First-principles data

A (001) slab of Ni5SnAs2 [Immm, No. 71] (thickness t = 5.6 Å) was studied in DFT (PBEsol), where its workfunction equals 5.02 eV.

A (100) slab of SrLa4Te5 [I4/mmm, No. 139] (thickness t = 6.8 Å) was studied in HSE06 hybrid DFT, where its workfunction equals 2.67 eV.

A (11-20) slab of Mg4PtPdGe2 [P-6m2, No. 187] (thickness t = 8.8 Å) was studied in HSE06 hybrid DFT (remark: doubtful), where its workfunction equals 4.14 eV.

Within BLYP, the (001) surface of MgSn2 [C2/m] (8.6 Å film) (remark: doubtful) is found to have a workfunction of 3.65 eV.

Within r2SCAN meta-GGA, a (001) film of HfAg (about 13 Å thick, with Zr for the outermost Hf) is found to have a workfunction of 4.15 eV.

A (110) slab of NbAuAl [I4mm, No. 107] (thickness t = 8.4 Å) was studied in r²SCAN+SOC, where its workfunction equals 4.26 eV.

A (100) film of ScMnSi (with a thickness of about 8 Å, orientation given in the ordered crystal's own axes) was studied in r2SCAN meta-GGA (remark: doubtful), where its workfunction equals 3.81 eV.

A (110) slab of MgRhPdZn [F-43m, No. 216] (thickness t = 4.3 Å) was studied in r²SCAN+SOC, where its workfunction equals 4.25 eV.

The (001) surface of AgS2 [Pa-3] (15.3 Å film) was studied in DFT (PBEsol), where its workfunction equals 5.17 eV.

The (100) surface of SrMnRhGe2 [I-4m2] (4.1 Å film) was studied in DFT (PBEsol), where its workfunction equals 3.40 eV.

Within rMS-RPBEl, the (11-20) surface of InSnSb [P3m1] (8.6 Å film) is found to have a workfunction of 4.06 eV.

Within DFT (PBEsol), a (110) slab of Ru4FeAl5 [P4/mmm, No. 123] (thickness t = 8.4 Å) is found to have a workfunction of 4.76 eV.

A (001) film of Au2Al (thickness of about 11 Å, with substitution of the outermost Au by Cu) was studied in optPBE-vdW, where its workfunction equals 4.36 eV.

Within r2SCAN meta-GGA, a (100) slab of LaSc2Ga2 [I4/mmm, No. 139] (thickness t = 8.8 Å) is found to have a workfunction of 3.10 eV.

A (010) film of Zr3Pt3ZnAl2 (film thickness ca. 12 Å, Miller–Bravais indices {10-10} in the hexagonal parent, Ni substitution at the outermost Pt positions) was studied in DFT (PBEsol), where its workfunction equals 3.89 eV.

Within r2SCAN meta-GGA, a (100) slab of Pd8Cu2In [C2/m, No. 12] (thickness t = 6.6 Å) is found to have a workfunction of 4.77 eV.

A (110) film of ScSbSe (about 11 Å thick (on the ordered crystal's own axes)) was studied in MS-B86bl, where its workfunction equals 3.47 eV.

Within DFT (PBEsol), a (100) slab of Hf2CN [P4/nmm, No. 129] (thickness t = 6.4 Å) is found to have a workfunction of 3.38 eV.

Within TM, the (10-11) surface of Rh2NiAl4 [R-3m] (14.1 Å film) is found to have a workfunction of 4.20 eV.

Within DFT-LDA, a (100) slab of Ru3RhAl4 [I4/mmm, No. 139] (thickness t = 4.2 Å) is found to have a workfunction of 4.89 eV.

Within r2SCAN meta-GGA, a (10-11) slab of Pt2NiIn4 [R-3m, No. 166] (thickness t = 7.2 Å) is found to have a workfunction of 4.22 eV.

A (110) slab of Ti4TaAl5 [P4/mmm, No. 123] (thickness t = 4.0 Å) was studied in HSE06 hybrid DFT, where its workfunction equals 4.01 eV.

A (11-20) slab of BaAuZnIn [R3m, No. 160] (thickness t = 6.8 Å) was studied in DFT-LDA, where its workfunction equals 2.46 eV.

A sheet of niobium(IV) telluride [P-6m2, No. 187] (thickness of 2 layers) was studied in DFT-LDA, where its workfunction equals 5.41 eV.